First-principles data

Q: What does ωB97X-D3(BJ) give for the transition state of the gas-phase oxidative addition MoI4 + H2 → MoH2I4 (singlet path)?
A: The H-H distance (breaking bond) is 1.32 Å, the H-H Mayer bond order (breaking bond) is 0.13, the Mo-H distance (forming bond) is 1.64 Å and the Mo-H Mayer bond order (forming bond) is 0.78.